Calculated properties

We ran G0W0 with spin-orbit coupling on rhombohedral BaHf(BO<sub>3</sub>)<sub>2</sub> (R-3) and found that its calculated band gap is 7.73 eV.